Crystal; Case; Method; Remark; Core-level Hf 4f7/2 binding energy (from the vacuum level of the adsorbate-free surface, calibrated to one measured line) [eV]
bare monoclinic HfO2(001); "surface Hf atom (bonded to 6 O and H; 1.2 Å below the adsorbate-free surface's top heavy atom) beside intact adsorbed trisilylamine, coverage 0.95 per nm²"; PBEsol ΔSCF on r²SCAN+rVV10 geometries; "its lab check passed, but had no case like this; the surface is metastable, as it has a lower form; its calibration, in a metal, may not carry over; at best metastable, as a reacted form is lower; a bond of the surface opens; less sure for a transition metal in a compound"; 21.81